Calculated properties

| Compound | Space group | System | Functional | Remark | Energy relative to the Cm order with 71% unlike pairs [meV/atom] |
|---|---|---|---|---|---|
| AgHgInTe3 | Cm | Cm order with 57% unlike pairs | PBEsol | - | 11.51 |
| magnesium silver aluminum selenide (MgAgAlSe3) | Cm | Cm-type order, 57% pairs of dissimilar atoms | B1WC | doubtful: it includes the strain energy of another functional's geometry | 60.58 |
| copper zinc gallium selenide (CuZnGaSe3) | Cm | Cm-type order, 57% pairs of dissimilar atoms | BEEF-vdW | doubtful: it includes the strain energy of another functional's geometry | 25.20 |
| silver zinc aluminum selenide (AgZnAlSe3) | Cm | Cm-type order, 57% pairs of dissimilar atoms | LDA+U | doubtful: it includes the strain energy of another functional's geometry | 10.03 |